Computed values

Task: estimate the DFT (r2SCAN) result for SrMg₄Sc (F-43m) ([110] axis strained uniaxially by +2.4%).
Answer: theoretical density 2.328 g/cm³, mean nearest-neighbor separation 3.201 Å, d_min(Sc–first shell) 3.523 Å, maximum distance from Sc to its first-shell neighbors 3.787 Å and ⟨ε⊥⟩ -0.524 %

Task: estimate the DFT-PBEsol result for Tl₂Ga₂S₂TeSe (Pm).
Answer: theoretical density 6.915 g/cm³, mean nearest-neighbor separation 2.456 Å, a-axis lattice constant 4.578 Å, b-axis lattice constant 4.039 Å, c-axis lattice parameter 10.64 Å and β (conventional cell) 90.35 deg

Task: estimate the DFT (r2SCAN) result for Sc₄SeS₅ (Pm).
Answer: theoretical density 3.090 g/cm³, mean nearest-neighbor separation 2.525 Å, a-axis lattice constant 6.504 Å, b-axis lattice constant 3.757 Å, c-axis lattice parameter 9.459 Å and β (conventional cell) 103.0 deg

Task: estimate the DFT (r2SCAN) result for Zr2WTa3 (R-3m).
Answer: theoretical density 12.72 g/cm³, mean nearest-neighbor separation 2.847 Å, a-axis lattice constant 5.638 Å, c-axis lattice parameter 12.93 Å and average Ta-site bond length (6 nearest neighbors) 2.779 Å

Q: What does DFT (r2SCAN) give for AgLaO₂ (P6₃/mmc)?
A: The theoretical density is 7.215 g/cm³, the mean nearest-neighbor separation is 2.480 Å, the a-axis lattice constant is 3.689 Å, the c-axis lattice parameter is 10.89 Å and the average Ag-site bond length (6 nearest neighbors) is 2.638 Å.

Q: What does DFT (r2SCAN) give for Ca₂PtAu (Fm-3m)?
A: The theoretical density is 8.826 g/cm³, the mean nearest-neighbor separation is 3.067 Å, the a-axis lattice constant is 7.083 Å and the average Pt-site bond length (8 nearest neighbors) is 3.067 Å.

Q: What does DFT (r2SCAN) give for Sc₂Pd₂AgAu (Amm2)?
A: The theoretical density is 9.561 g/cm³, the mean nearest-neighbor separation is 2.798 Å, the average distance between Ag and its 10 nearest neighbours is 2.886 Å and the average distance between Au and its 10 nearest neighbours is 2.887 Å.

Task: estimate the DFT-PBEsol result for Li₃N (Pm-3m) ([001] axis strained uniaxially by +3%).
Answer: theoretical density 0.982 g/cm³, mean nearest-neighbor separation 1.940 Å, d_min(Li–first shell) 1.925 Å, maximum distance from Li to its first-shell neighbors 1.986 Å and ⟨ε⊥⟩ -0.145 %
Experimentally, unstrained Li3N (hexagonal, P6/mmm) has a density of 1.27 g/cm³ (298 K).